Task: estimate the LDA result for calcium-doped HfO2, monoclinic P21/c polymorph, 6.25% cation-site substitution, 3.12% of O sites vacant as compensation (stress-free, one quasi-random Hf30Ca2O62 cell).
Answer: mean static relative permittivity at constant strain 16.9, lowest principal static κ at fixed strain 14.4, second-largest principal static permittivity at constant strain 17.6 and highest principal static k value at fixed strain 18.8

Q: What does PBEsol give for SrTiO3 (perovskite, 8 f.u. cell, 4 Ba in place of Sr) (one quasi-random cell, (001) film at 0% biaxial strain, space group Cc, pseudocubic axes a ≤ b, single domain at 0 K and fixed strain) (remark: the same calculation in r2SCAN+rVV10 missed its lab check; functionals disagree over twofold along one direction; for one orientation of the dopants; the cell is polar, so this may be a frozen ferroelectric's response; omits the quantum motion that keeps real SrTiO3 non-polar)?
A: The mean static dielectric constant ε0 is 114, the through-thickness static relative permittivity is 107, the static dielectric tensor component εaa is 117, the static κ along the b axis is 117 and the static k value in the c direction is 107.

Task: estimate the r2SCAN+rVV10 result for tetragonal (P42/nmc) Hf0.5Zr0.5O2 with Ba on 3.12% of the cation sites and compensating vacancies on 1.56% of the O sites (clamped to the polar phase's (111) plane at +3% biaxial strain, in its own lowest orientation, one quasi-random Zr16Hf15BaO63 cell) (remark: this method missed its lab check; the tetragonal cell is distorted, and is tetragonal only on average).
Answer: mean static relative permittivity at constant strain 30.0, static ε^S33 in the film frame, fourfold axis at ~55° to the film normal 24.6, lowest principal static κ at fixed strain 24.3, second-largest principal static permittivity at constant strain 26.6 and highest principal static k value at fixed strain 39.1

Task: estimate the PBEsol result for ZrO2 (polar orthorhombic Pca2₁) doped with Sr on 3.12% of the cation sublattice and charge-balanced by vacancies on 1.56% of O sites ((111) film at +3% biaxial strain, one quasi-random Zr31SrO63 cell) (remark: not checked against measurements).
Answer: mean static relative permittivity at constant strain 35.4, static dielectric constant perpendicular to the film plane at constant strain 38.3, average ion-clamped dielectric constant ε∞ 5.42, static relative permittivity εr along the long axis a at constant strain 25.6, ε22^S (static) 35.6 and ε33^S (static, polar axis c) 44.9

Task: estimate the r2SCAN+rVV10 with PBEsol's Born charges and ε∞ result for rutile-phase TiO2 containing 2 Al in place of Ti and 1 vacant O site per 12 formula units (one quasi-random cell, stress-free, space group P1, the ideal rutile cell's axes a ≤ b, single domain at 0 K and fixed strain) (remark: this method missed its lab check; the cell is polar, so this may be a frozen ferroelectric's response; undoped rutile TiO2 comes out much too soft).
Answer: mean static dielectric constant ε0 125, static dielectric tensor component εaa 120, static κ along the b axis 120 and static k value in the c direction 136

Task: estimate the HSE06 result for tetragonal P42/nmc Hf0.5Zr0.5O2 with In and Ta substituting 6.25% and 6.25% of the cations, respectively (stress-free, one quasi-random Hf14Zr14In2Ta2O64 cell) (remark: the same calculation in r2SCAN+rVV10 missed its lab check).
Answer: mean static relative permittivity at constant strain 67.5, lowest principal static κ at fixed strain 18.1, second-largest principal static permittivity at constant strain 82.2 and highest principal static k value at fixed strain 102.1

Q: What does LDA give for HfO2 (polar orthorhombic Pca2₁) doped with Al on 12.5% of the cation sublattice and charge-balanced by vacancies on 3.12% of O sites ((001) film at +2% biaxial strain, one quasi-random Hf28Al4O62 cell) (remark: not checked against measurements; a more distorted form of the stress-free polar phase is lower)?
A: The mean static relative permittivity at constant strain is 23.9, the static dielectric constant perpendicular to the film plane at constant strain is 26.1, the average ion-clamped dielectric constant ε∞ is 4.89, the static relative permittivity εr along the long axis a at constant strain is 19.6, the ε22^S (static) is 26.1 and the ε33^S (static, polar axis c) is 26.1.

Task: estimate the LDA result for tetragonal (P42/nmc) Hf0.5Zr0.5O2 with Ti on 6.25% of the cation sites (clamped to the polar phase's (111) plane at +1% biaxial strain, in its own lowest orientation, one quasi-random Hf15Zr15Ti2O64 cell) (remark: the same calculation in r2SCAN+rVV10 missed its lab check).
Answer: mean static relative permittivity at constant strain 46.5, static ε^S33 in the film frame, fourfold axis at ~55° to the film normal 39.1, lowest principal static κ at fixed strain 20.1, second-largest principal static permittivity at constant strain 51.0 and highest principal static k value at fixed strain 68.6

Q: What does r2SCAN give for polar orthorhombic (Pca21) ZrO2 ((101) film at -2% biaxial strain) (remark: not checked against measurements)?
A: The mean static relative permittivity at constant strain is 24.6, the static dielectric constant perpendicular to the film plane at constant strain is 25.5, the average ion-clamped dielectric constant ε∞ is 5.04, the static relative permittivity εr along the long axis a at constant strain is 21.3, the ε22^S (static) is 25.0 and the ε33^S (static, polar axis c) is 27.4.

Task: estimate the PBEsol result for monoclinic (P21/c) Hf0.5Zr0.5O2 with Ge on 6.25% of the cation sites (clamped to the polar phase's (111) plane at -1% biaxial strain, in its own lowest orientation, one quasi-random Hf15Zr15Ge2O64 cell) (remark: not checked against measurements; the monoclinic phase is strongly distorted).
Answer: mean static relative permittivity at constant strain 23.4, low-frequency clamped dielectric constant normal to the film, long axis at about 55° and twofold axis at about 55° to the normal, normal within its acute angle 22.2, average ion-clamped dielectric constant ε∞ 5.10, lowest principal static κ at fixed strain 16.9, second-largest principal static permittivity at constant strain 23.2 and highest principal static k value at fixed strain 30.1

Q: What does r2SCAN give for t-HfO2:Nd (P42/nmc) with 6.25% Nd on the cation sublattice and 1.56% charge-compensating V_O on the O sublattice (clamped to the polar phase's (111) plane at +2% biaxial strain, in its own lowest orientation, one quasi-random Hf30Nd2O63 cell) (remark: the same calculation in r2SCAN+rVV10 missed its lab check; the tetragonal cell is distorted, and is tetragonal only on average)?
A: The mean static relative permittivity at constant strain is 30.7, the static ε^S33 in the film frame, fourfold axis at ~55° to the film normal is 24.5, the lowest principal static κ at fixed strain is 22.6, the second-largest principal static permittivity at constant strain is 27.1 and the highest principal static k value at fixed strain is 42.6.

Task: estimate the r2SCAN+rVV10 result for lutetium-doped Hf0.5Zr0.5O2, monoclinic P21/c polymorph, 12.5% cation-site substitution, 3.12% of O sites vacant as compensation (stress-free, one quasi-random Hf14Zr14Lu4O62 cell).
Answer: mean static relative permittivity at constant strain 17.4, lowest principal static κ at fixed strain 14.9, second-largest principal static permittivity at constant strain 18.0 and highest principal static k value at fixed strain 19.5

Q: What does r2SCAN+rVV10 give for ZrO2 (polar orthorhombic Pca2₁) doped with Ga on 6.25% of the cation sublattice and charge-balanced by vacancies on 1.56% of O sites ((001) film at -2% biaxial strain, one quasi-random Zr30Ga2O63 cell) (remark: not checked against measurements)?
A: The mean static relative permittivity at constant strain is 26.5, the static dielectric constant perpendicular to the film plane at constant strain is 34.1, the average ion-clamped dielectric constant ε∞ is 5.00, the static relative permittivity εr along the long axis a at constant strain is 20.3, the ε22^S (static) is 24.9 and the ε33^S (static, polar axis c) is 34.1.

Task: estimate the r2SCAN+rVV10 result for Ti-doped monoclinic HfO2 (P21/c) with 6.25% of cation sites substituted (clamped to the polar phase's (001) plane at -2% biaxial strain, in its own lowest orientation, one quasi-random Hf30Ti2O64 cell) (remark: not checked against measurements).
Answer: mean static relative permittivity at constant strain 17.6, static permittivity normal to the film at fixed strain, with its long axis along the film's normal and its twofold axis in the film's plane 15.0, average ion-clamped dielectric constant ε∞ 4.75, lowest principal static κ at fixed strain 14.4, second-largest principal static permittivity at constant strain 18.7 and highest principal static k value at fixed strain 19.7

Q: What does r2SCAN give for t-HfO2:Pb (P42/nmc) with 6.25% Pb on the cation sublattice and 3.12% charge-compensating V_O on the O sublattice (stress-free, one quasi-random Hf30Pb2O62 cell) (remark: the same calculation in r2SCAN+rVV10 missed its lab check; the tetragonal cell is distorted, and is tetragonal only on average)?
A: The mean static relative permittivity at constant strain is 29.0, the lowest principal static κ at fixed strain is 24.8, the second-largest principal static permittivity at constant strain is 29.2 and the highest principal static k value at fixed strain is 33.0.

Task: estimate the HSE06 result for tetragonal (P42/nmc) ZrO2 with Zn on 3.12% of the cation sites and compensating vacancies on 1.56% of the O sites (stress-free, one quasi-random Zr31ZnO63 cell) (remark: the same calculation in r2SCAN+rVV10 missed its lab check).
Answer: mean static relative permittivity at constant strain 50.8, lowest principal static κ at fixed strain 19.2, second-largest principal static permittivity at constant strain 64.4 and highest principal static k value at fixed strain 69.0

Task: estimate the PBEsol result for t-Hf0.5Zr0.5O2:Fe (P42/nmc) with 18.8% Fe on the cation sublattice and 4.69% charge-compensating V_O on the O sublattice (stress-free, one quasi-random Hf13Zr13Fe6O61 cell) (remark: the same calculation in r2SCAN+rVV10 missed its lab check; the tetragonal cell is distorted, and is tetragonal only on average; the gap is narrow, which makes responses unsure).
Answer: mean static relative permittivity at constant strain 33.8, lowest principal static κ at fixed strain 24.8, second-largest principal static permittivity at constant strain 34.1 and highest principal static k value at fixed strain 42.6

Task: estimate the PBEsol result for tetragonal P42/nmc HfO2 with Sc and Nb substituting 6.25% and 6.25% of the cations, respectively (stress-free, one quasi-random Hf28Sc2Nb2O64 cell) (remark: the same calculation in r2SCAN+rVV10 missed its lab check; the tetragonal cell is distorted, and is tetragonal only on average; the cell is held, and may deform if free; linear only in small fields; functionals disagree widely).
Answer: mean static relative permittivity at constant strain 48.6, lowest principal static κ at fixed strain 19.4, second-largest principal static permittivity at constant strain 55.5 and highest principal static k value at fixed strain 70.8

Q: What does LDA give for Ce-doped monoclinic HfO2 (P21/c) with 6.25% of cation sites substituted (clamped to the polar phase's (001) plane at -3% biaxial strain, in its own lowest orientation, one quasi-random Hf30Ce2O64 cell) (remark: not checked against measurements)?
A: The mean static relative permittivity at constant strain is 17.4, the static permittivity normal to the film at fixed strain, with its long axis along the film's normal and its twofold axis in the film's plane is 15.1, the average ion-clamped dielectric constant ε∞ is 5.19, the lowest principal static κ at fixed strain is 14.9, the second-largest principal static permittivity at constant strain is 18.0 and the highest principal static k value at fixed strain is 19.3.

Task: estimate the r2SCAN result for polar orthorhombic (Pca21) HfO2 with Y on 6.25% of the cation sites, compensating vacancies on 1.56% of the O sites and uncompensated vacancies on 3.12% of the O sites (stress-free, one quasi-random Hf30Y2O61 cell) (remark: not checked against measurements; an electronic state is unsure).
Answer: mean static relative permittivity at constant strain 21.6, average ion-clamped dielectric constant ε∞ 5.04, static relative permittivity εr along the long axis a at constant strain 19.4, ε22^S (static) 23.0 and ε33^S (static, polar axis c) 22.5

Task: estimate the LDA result for RP-phase Sr4Ti3O10 ((001) film at 0% biaxial strain, space group Cmce, the ideal Ruddlesden-Popper cell's axes a ≤ b, single domain at 0 K and fixed strain) (remark: the same calculation in r2SCAN+rVV10 missed its lab check).
Answer: mean static dielectric constant ε0 148, through-thickness static relative permittivity 35.5, static dielectric tensor component εaa 204, static κ along the b axis 204 and static k value in the c direction 35.5

Task: estimate the r2SCAN+rVV10 result for tetragonal P42/nmc ZrO2 with Sc and Ta substituting 12.5% and 12.5% of the cations, respectively (stress-free, one quasi-random Zr24Sc4Ta4O64 cell) (remark: this method missed its lab check).
Answer: mean static relative permittivity at constant strain 50.4, lowest principal static κ at fixed strain 20.3, second-largest principal static permittivity at constant strain 55.9 and highest principal static k value at fixed strain 75.1

Q: What does LDA give for N-substituted SrTiO3 perovskite (2 N replacing O, 1 O vacancy, 4-f.u. cell) (lowest arrangement found, stress-free, space group P1, pseudocubic axes a ≤ b ≤ c, single domain at 0 K and fixed strain) (remark: the same calculation in r2SCAN+rVV10 missed its lab check; the cell is polar, so this may be a frozen ferroelectric's response; omits the quantum motion that keeps real SrTiO3 non-polar)?
A: The mean static dielectric constant ε0 is 57.3, the static dielectric tensor component εaa is 55.7, the static κ along the b axis is 52.3 and the static k value in the c direction is 64.0.

Task: estimate the PBEsol result for the rutile modification of TiO2 ((111) film clamped to the lattice of MoO2, space group C2/c, the ideal rutile cell's axes a ≤ b, single domain at 0 K and fixed strain) (remark: the same calculation in r2SCAN+rVV10 missed its lab check; undoped rutile TiO2 comes out much too soft).
Answer: mean static dielectric constant ε0 112, through-thickness static relative permittivity 125, static dielectric tensor component εaa 81.4, static κ along the b axis 81.4 and static k value in the c direction 172